Relaxed structures from a DFT study of these cases:
- N on Si's site with added H near the interface of nitrided SiO2 on 4H-SiC(11-20)
- N on Si's site near the interface of nitrided SiO2 on 4H-SiC(11-20)

They can include metastable forms and reference structures, such as a clean host or a free molecule. Learned potentials proposed many of the starting structures, and made any amorphous part.

A periodic cell (C68H4N12O60Si107), relaxed in r2SCAN:
251
Lattice="10.6618 0 0 0 10.0772 0 0.2082 1.0451 27.3764" pbc="T T T"
C 2.727 2.134 0.549
Si 2.636 0.174 0.586
Si 0.951 2.884 0.623
Si 8.02 0.4 0.72
Si 9.956 5.389 0.674
Si 6.203 7.818 0.702
C 6.306 9.691 0.686
Si 6.272 2.855 0.77
N 0.88 4.646 0.842
Si 4.592 5.289 0.766
Si 0.938 7.845 0.761
N 1.007 9.608 0.838
N 7.856 2.152 0.896
N 6.216 4.608 0.886
N 4.628 7.041 0.895
N 10.013 7.139 0.892
C 0.043 2.13 2.119
C 8.937 4.669 2.113
C 7.207 7.173 2.145
C 3.62 9.661 2.113
C 8.964 9.701 2.149
Si 0.076 0.241 2.157
Si 5.377 0.265 2.182
C 5.349 2.149 2.231
Si 3.584 2.747 2.189
Si 8.914 2.779 2.163
C 3.586 4.644 2.208
Si 1.822 5.275 2.192
Si 7.167 5.286 2.187
C 1.877 7.156 2.209
Si 3.648 7.755 2.196
Si 8.981 7.801 2.173
Si 2.719 0.22 3.694
Si 8.069 0.249 3.721
C 2.694 2.12 3.712
C 8.064 2.152 3.737
Si 0.919 2.754 3.708
Si 6.272 2.769 3.749
C 0.936 4.646 3.736
C 6.286 4.663 3.747
Si 9.823 5.284 3.716
C 9.831 7.185 3.742
Si 0.958 7.795 3.743
Si 6.299 7.8 3.725
C 0.939 9.688 3.725
C 6.287 9.692 3.707
Si 4.496 5.276 3.75
C 4.518 7.177 3.755
Si 5.393 0.239 5.245
C 3.613 9.687 5.246
Si 0.059 0.24 5.265
C 0.049 2.134 5.261
C 5.381 2.135 5.273
Si 3.599 2.752 5.261
Si 8.938 2.762 5.276
C 3.604 4.642 5.278
C 8.939 4.652 5.262
Si 1.826 5.274 5.273
Si 7.165 5.284 5.279
C 1.841 7.171 5.277
C 7.175 7.177 5.273
Si 3.62 7.798 5.278
Si 8.949 7.801 5.277
C 8.945 9.689 5.263
C 2.714 2.134 6.805
C 8.046 2.137 6.815
Si 0.938 2.757 6.803
Si 6.269 2.763 6.808
C 0.94 4.645 6.811
C 6.274 4.652 6.815
Si 4.495 5.277 6.814
Si 9.828 5.28 6.806
C 4.502 7.173 6.818
C 9.832 7.174 6.816
Si 0.947 7.797 6.809
Si 6.279 7.798 6.813
C 0.944 9.686 6.807
C 6.277 9.685 6.774
Si 2.719 10.317 6.793
Si 8.052 10.319 6.799
C 5.379 2.136 8.336
C 10.711 2.133 8.344
Si 3.602 2.759 8.349
C 3.604 4.648 8.349
C 8.937 4.644 8.346
Si 1.827 5.278 8.347
C 1.832 7.172 8.343
Si 3.609 7.801 8.35
C 3.61 9.689 8.333
C 8.939 9.686 8.34
Si 5.389 10.317 8.297
Si 10.713 10.316 8.347
Si 8.934 2.756 8.355
Si 7.164 5.28 8.351
C 7.17 7.172 8.365
Si 8.944 7.798 8.352
C 6.279 9.687 9.806
C 2.707 2.135 9.896
C 8.041 2.135 9.9
Si 0.93 2.757 9.887
Si 6.263 2.765 9.872
C 0.936 4.646 9.884
C 6.271 4.649 9.881
Si 4.497 5.28 9.883
Si 9.819 5.272 9.888
C 4.507 7.177 9.884
C 9.82 7.166 9.895
Si 0.954 7.793 9.883
Si 6.274 7.8 9.906
C 0.946 9.68 9.881
Si 2.701 10.313 9.871
Si 8.059 10.319 9.884
Si 5.314 10.356 11.264
C 10.71 2.128 11.427
C 5.367 2.158 11.399
Si 8.925 2.747 11.449
Si 3.583 2.773 11.442
C 8.924 4.638 11.431
C 3.615 4.66 11.423
Si 1.834 5.27 11.416
Si 7.141 5.257 11.434
C 1.873 7.175 11.402
Si 3.671 7.798 11.44
Si 8.948 7.795 11.443
C 3.559 9.695 11.413
C 8.998 9.688 11.402
Si 0.091 10.306 11.441
C 7.101 7.165 11.525
Si 9.845 5.279 12.944
C 6.354 7.549 12.908
C 8.039 2.128 13.035
C 2.668 2.151 13.032
Si 0.894 2.721 12.999
Si 6.241 2.726 12.976
C 0.933 4.628 12.964
C 6.259 4.604 12.991
Si 4.499 5.273 12.983
C 4.745 7.158 12.998
C 9.909 7.168 12.953
Si 1.027 7.798 12.955
Si 6.273 9.409 13.013
Si 2.716 10.341 12.999
Si 8.257 10.322 13.016
C 0.972 9.68 13.06
N 7.251 7.084 14.085
N 2.112 7.11 14.171
N 10.594 1.997 14.323
N 5.191 2.2 14.281
N 3.486 4.645 14.306
Si 7.221 5.345 14.411
Si 1.887 5.397 14.387
Si 8.878 7.814 14.371
N 9.097 9.569 14.381
Si 9.007 2.761 14.534
Si 3.615 2.908 14.474
C 8.993 4.656 14.522
Si 3.691 7.821 14.464
C 3.557 9.698 14.566
Si 10.664 10.318 14.585
Si 5.208 10.547 14.595
H 2.871 9.925 15.393
O 0.89 5.25 15.695
O 9.486 7.097 15.723
H 8.427 2.267 15.801
O 6.488 4.936 15.797
O 6.28 10.362 15.779
Si 9.934 5.513 15.89
O 4.242 7.302 15.902
O 3.135 2.538 16.012
O 0.512 9.896 16.103
O 4.177 4.68 17.112
Si 5.766 5.021 17.219
Si 6.381 10.016 17.314
Si 3.334 3.342 17.429
O 9.531 5.064 17.392
Si 4.651 7.544 17.444
O 7.797 9.35 17.632
O 5.149 9.055 17.675
Si 0.567 9.989 17.738
O 5.857 6.524 17.797
O 6.376 1.313 18.105
O 0.42 1.469 18.11
O 1.895 3.621 18.082
O 6.428 3.955 18.23
O 1.984 9.446 18.297
O 3.409 7.298 18.449
O 4.203 2.556 18.565
O 10.105 9.186 18.605
Si 5.804 2.597 18.841
Si 0.938 2.695 19.007
Si 9.859 5.041 18.973
Si 8.554 9.33 19.057
O 0.428 6.052 19.305
Si 2.765 8.483 19.345
O 10.3 3.553 19.429
O 7.911 8.075 19.847
O 8.605 5.524 19.887
O 8.29 10.644 19.984
O 3.978 9.265 20.064
O 1.795 2.19 20.275
O 6.31 2.45 20.359
O 1.803 7.891 20.507
Si 0.671 6.775 20.74
Si 8.442 6.881 20.781
Si 7.214 1.253 21
O 9.918 7.391 21.247
O 6.15 10.176 21.444
Si 4.573 9.782 21.467
Si 2.348 1.841 21.736
O 3.739 1.042 21.791
O 1.05 5.69 21.888
O 7.472 6.625 22.038
O 8.076 1.956 22.182
O 1.182 0.974 22.463
O 4.317 8.607 22.547
O 2.66 3.165 22.62
O 9.691 4.121 22.656
O 7.012 4.222 22.965
Si 8.34 3.288 23.072
Si 0.196 5.157 23.163
Si 6.849 5.803 23.3
O 5.314 6.318 23.559
Si 4.956 7.896 23.844
O 10.199 6.375 23.969
O 6.411 8.545 24.052
Si 1.033 10.844 24.06
Si 2.329 3.391 24.187
O 1.22 4.547 24.246
O 10.146 10.727 24.432
O 1.92 9.586 24.511
O 8.61 2.81 24.605
O 7.704 6.001 24.671
O 1.662 2.058 24.812
O 8.907 8.273 25.044
O 7.575 10.537 25.017
O 3.619 3.744 25.075
Si 9.115 6.673 25.109
O 4.023 8.228 25.137
Si 8.913 1.342 25.2
Si 7.45 8.946 25.195
Si 2.858 9.175 25.761
Si 4.052 3.995 26.608
O 9.548 6.128 26.571
O 6.922 8.4 26.616
O 3.398 10.496 26.602
O 9.191 1.309 26.785
O 5.603 3.476 26.817
H 0.415 3.619 26.765
O 4.118 5.623 26.833
O 1.892 8.371 26.784
H 5.98 11.081 27.169
